With HSE06 hybrid DFT, we obtain for Au at a substitutional site next to Ga at a substitutional site in Si (charge -1, spin 1/2, about Cs symmetry, nucleus: Ga with 3 Si at 2.39 Å and 1 Au at 2.65 Å, part of the defect, 3.89 Å from the atom with the most spin) (remark: the isotropic part lacks core polarization) a ⁶⁹Ga isotropic hyperfine coupling of -23.9 MHz and a ⁶⁹Ga anisotropic hyperfine parameter b (A∥ = a + 2b) of -3.11 MHz.

With HSE06 (partly with r2SCAN force constants) + T-matrix, we obtain for Be on Al's site in alpha-Al2O3 in R-3c (charge +3, Be relaxed off the site) (remark: not checked against measurements; the defect's scattering is probably a little low; a charged defect's resonance can depend on the cell's size) a lowest phonon resonance frequency (sharp or broad resonance) in the scattering phase shifts of 4.8 THz.

With optB88-vdW//rev-vdW-DF2, we obtain for the reaction CH3NHCH* → CH3NHC* + H* on Co/Si-terminated CoSi2(110) (remark: the same calculation in rev-vdW-DF2 missed its lab check) an E$_a$ from the adsorbed reactant of 0.94 eV.

With HSE06 ΔSCF on r2SCAN geometries, we obtain for substitutional Si on the La site next to substitutional Si on the La site in A-type La$_2$O$_3$ (charge 0, atom: Si with 3 O at 1.72 to 1.81 Å and 1 La at 3.23 Å, part of the defect) (remark: such values missed their lab check; the frozen core may make Si's shifts 10 to 20% too large) a Si 2p core-level shift with respect to Si_La in the +1 charge state of -1.61 eV.

With DD-r2SCAN, we obtain for a Hf vacancy next to H in an interstitial position in monoclinic HfO$_2$ in P2$_1$/c (overall spin moment 0 μB when the defect charge is +1, 1 μB when it is 0, metastable arrangement when it is 0) (remark: a lower electronic state was found; such values missed their lab check) a vertical transition energy for radiative electron capture, initial charge state +1 of 0.41 eV.

Calculations on the gas-phase dissociative electron attachment e⁻ + PMe2(OiPr) → PMe2 + OiPr⁻ with r2SCAN-D4//ωB97X-D3(BJ) (remark: not checked against measurements) yield a 0 K thermochemical threshold energy of 1.70 eV.

Calculations on AlTi in P4/mmm (L1_0 phase strained along the normal of (001) with the in-plane dimensions held fixed) with r2SCAN meta-GGA (remark: run without spin, though a magnetic state lies lower at the highest stress; past the first instability in r2SCAN) yield a d(Ti–Al) of the most stretched bond at tensile strain ε = 42% of 3.503 Å.

Calculations on gaseous As(iPr)3 (name: triisopropylarsine) with binary-encounter-Bethe (BEB) theory on Hartree-Fock orbitals with an ωB97M-V threshold (remark: not checked against measurements) yield an electron-impact TICS at 50 eV of 26.9 Å², an electron-impact TICS at 70 eV of 28.3 Å², an electron-impact TICS at 100 eV of 27.3 Å², an electron-impact TICS at 200 eV of 21.3 Å², an electron-impact TICS at 500 eV of 12.3 Å² and an electron-impact TICS at 1000 eV of 7.43 Å².

With RPBE, we obtain for a single Co adatom on the Cu(111) surface whose outermost layer is one-quarter Zn (remark: the same calculation in r2SCAN+rVV10 missed its lab check on metal adatoms; the added element's arrangement is assumed) an adatom adsorption energy, E$_{ads}$ = E(slab+atom) − E(slab) − E(atom) of -2.380 eV.

With r2SCAN+rVV10//rev-vdW-DF2, we obtain for Ru(CO)$_4$ on Ru(0001) with 5.9 preadsorbed O atoms per nm² (simulation cell of 1.02 nm² in the surface plane) (remark: the same calculation in rev-vdW-DF2 missed its lab check on clean surfaces; a ligand is bound by another atom than usual; an adsorbed state may be short-lived; it may split as it lands) an adsorption energy difference from the bare surface (positive if weaker) of 1.30 eV.

With r2SCAN ΔSCF on r2SCAN+rVV10 geometries, we obtain for a surface O atom (bonded to H and Zn, and to Si of the adsorbate; donating an H bond to O; 0.6 Å above the adsorbate-free surface's top heavy atom) beside intact adsorbed Si2H6 on hydroxylated wz-ZnO(0001) (5.6 μ-OH nm⁻²) (coverage 0.92 × 10¹⁴ cm⁻²) (remark: its lab check passed, but had no case like this; the slab has an unscreened polarization field; the slab's own field lowers the top's lines by roughly 0.2 eV against the substrate's; at best metastable, as a reacted form is lower; a bond of the surface opens) an O 1s BE (vs. E$_{vac}$ of the adsorbate-free surface, one-point calibration to experiment) of 534.74 eV, a ΔBE(O 1s) vs. the substrate peak of 1.47 eV and an initial-state contribution to the substrate-referenced oxygen 1s binding-energy shift of 0.55 eV.

Calculations on an O atom (neighbours Ga at 1.85 Å (which has 4 O), Ga at 1.94 Å (5 O), Ga at 2.05 Å (5 O); 2.5 Å from the defect) at an O vacancy (charge +2; the missing O was bonded to 3 Ga; nearest metals Ga at 2.2 Å, Ga at 2.5 Å, Ga at 2.5 Å, Ga at 3.0 Å and Ga at 3.6 Å) in Ga$_2$O$_3$ in the amorphous state with r2SCAN meta-GGA (remark: such values missed their lab check; a learned potential made the glass) yield a ¹⁷O quadrupole coupling constant (C_Q) of -5.54 MHz and an EFG asymmetry parameter η of 0.88.

Calculations on the band of the antisymmetric deformation of CH3 bonded to Si (mixed with the antisymmetric deformation of CH3 bonded to N; 7 modes per cell) at the reacting site after the step SiMe3(NMe2) → SiMe3* + NMe2* on bare InP(110) (lateral cell size 1.5 nm²) with rev-vdW-DF2 (remark: the product may have lower forms) yield an intensity-weighted average harmonic wavenumber of 1395 cm-1.

Calculations on an O atom (bonded to 3 In and 1 Ga; 3.96 Å from the defect) at an O vacancy with one H 2.1 Å away (charge -1; as H on metal; the missing O was bonded to 3 In; the metals nearest to the vacant site are In at 1.8 Å, In at 2.1 Å, In at 2.5 Å, In at 3.7 Å and In at 3.7 Å) in amorphous InGaZnO_x (In/Ga/Zn molar ratio 3/1/2) with r2SCAN meta-GGA (remark: such values missed their lab check; a learned potential made the glass; the structure isn't a minimum in HSE06; it may ionize in a larger cell; metals trap two of the electrons, and in HSE06 such forms are almost never as stable as charge +1) yield a ¹⁷O quadrupole coupling constant (C_Q) of -2.14 MHz and an EFG asymmetry parameter η of 0.31.

Calculations on substitutional P on the Ge site next to substitutional P on the Si site in zinc-blende GeSi in F-43m (an ordered alloy, charge +1, spin 1/2, about C3v symmetry, nucleus: P with 3 Ge at 2.38 Å and 1 P at 2.68 Å, part of the defect and with the most spin) with PBEsol on HSE06 geometries (remark: the isotropic part lacks core polarization; in a test radical the isotropic part was over 25% off the all-electron value) yield an isotropic ³¹P hyperfine coupling constant of 988 MHz and a ³¹P dipolar HFC A$_{dip}$ (A∥ = A$_{iso}$ + 2A_dip) of 73.0 MHz.

Calculations on In diffusion along the Rh(111)/O-terminated α-quartz SiO$_2$(0001) coincidence interface (surface cell ratio 13:4, misorientation 13.9°, ε1 = -1.5% and ε2 = -1.5% in SiO$_2$) with RPBE (remark: the same calculation in r2SCAN missed its lab check; an idealized interface; metastable, as the host can rebuild around the defect; may depend on the cell's width) yield an activation energy for diffusion along [-101] (including any defect formation energy) of 2.54 eV, an activation energy for diffusion along [1-21] (including any defect formation energy) of 2.54 eV, an activation energy in the easiest direction minus the bulk value of -0.63 eV and a minimum Q$_{gb}$ plus segregation energy, relative to lattice diffusion of -2.08 eV.

With HSE06 hybrid DFT, we obtain for substitutional Si on the B site next to a N vacancy in h-BN (at the measured lattice, charge -1, spin 1/2, about C2 symmetry, nucleus: B with 3 N at 1.40 to 1.44 Å, 4.13 Å from the atom with the most spin, mean of 2 alike) (remark: in a test radical the isotropic part was over 25% off the all-electron value) an isotropic ¹¹B hyperfine coupling constant of 3.01 MHz and an axial part b of the boron-11 hyperfine tensor (where A∥ = a + 2b) of 0.86 MHz.

Calculations on substitutional Si on the Ga site next to a Ga vacancy in GaP (charge 0, spin 1, about Cs symmetry, nucleus: P with 1 Si at 2.23 Å and 2 Ga at 2.38 Å, 3.69 Å from the atom with the most spin) with r2SCAN on HSE06 geometries (remark: rough, as it's sensitive to the k-mesh; the isotropic part lacks core polarization) yield an isotropic ³¹P hyperfine coupling constant of 57.5 MHz and a ³¹P dipolar HFC A$_{dip}$ (A∥ = A$_{iso}$ + 2A_dip) of 10.0 MHz.

Calculations on substitutional Pd on the Al site in AlN (charge -1, spin 1, about Cs symmetry, nucleus: N with 3 Al at 1.84 to 1.85 Å and 1 Pd at 2.13 Å, 2.13 Å from the atom with the most spin, mean of 2 alike) with r2SCAN on HSE06 geometries yield a C$_Q$(¹⁴N) of 1.95 MHz and a site spin magnetisation (Voronoi-cell integration) of 0.219 electrons.

With DD-PBE0 on HSE06 geometries, we obtain for substitutional Ga on the Hf site next to substitutional Ta on the Hf site in HfO$_4$Zr in Pc (polar orthorhombic phase, Hf and Zr in alternate (001) planes, charge -1, spin 1/2, about C1 symmetry, nucleus: O with 1 Ta at 2.11 Å, 2 Zr at 2.13 to 2.26 Å and 1 Hf at 2.27 Å, 2.11 Å from the atom with the most spin) a ¹⁷O hyperfine coupling (A$_{xx}$ + A$_{yy}$ + A$_{zz}$)/3 of 1.32 MHz, an electron–nuclear dipolar coupling constant T for ¹⁷O (A∥ = A$_{iso}$ + 2T) of -3.44 MHz, an e²qQ/h for ¹⁷O of 0.88 MHz and a site spin magnetisation (Voronoi-cell integration) of 0.041 electrons.

Calculations on the reaction MoH2(NH3)Cp2* → MoH2Cp2* + NH3* on Mo/N-terminated β-Mo2N(001) with optB88-vdW//rev-vdW-DF2 (remark: the same calculation in rev-vdW-DF2 missed its lab check; an adsorbate's ring lies on the surface, and has nearly left its metal; the barrier may be far too high, as the path may not begin at the reactant's lowest pose) yield an E$_a$ from the adsorbed reactant of 1.19 eV.

Calculations on atomic Al adsorbed on Al-terminated NiAl(100) with RPBE//rev-vdW-DF2 (remark: the same calculation in rev-vdW-DF2 missed its lab check) yield a ΔE$_{form}$ vs. Al(s) of -0.49 eV.

Calculations on the ligand transfer F* + HBr → Br* + HF, which hands Br to a top In atom (originally bonded to 3 O and 3 F) on In$_2$O$_3$(111) (bixbyite, Ia-3, fluorinated surface, 3.4 F/nm²) (lateral cell area of 1.78 nm²) with r2SCAN+rVV10 (remark: the reagent may bind far more strongly at the surface's O) yield a difference in zero-point energy between the transition state and the adsorbed state (TS minus adsorbed) of -0.01 eV and a zero-point energy change upon adsorption prior to reaction of 0.03 eV.

Calculations on the aqueous cleavage of the Si-H bond of SiH3-H by water (helped by NH3) (3 further explicit waters, etchant at 1 mol/L, associative path) with ωB97M-V/SMD//B3LYP-D4 (remark: this method missed its lab check; no saddle was found, so a constrained structure stands in for it) yield an electronic energy of the second transition state (Si–H bond breaking) with respect to the isolated reactants of 56.6 kJ mol⁻¹.